DFT results

Within r²SCAN+rVV10, P6222 CrSi2(10-10) on Pnma GeS(100) is found to have a shortest interatomic distance across the interface of 2.30 Å. Hf2Ge(112) on top of BeO(0001)A was studied in r²SCAN+rVV10, where its shortest interatomic distance across the interface equals 2.16 Å and its dipole-induced potential shift at the interface equals 0.69 eV.